Computed values

When TiNbMoCo [F-43m, #216] is calculated with HISS, the theoretical band gap is 0.00 eV.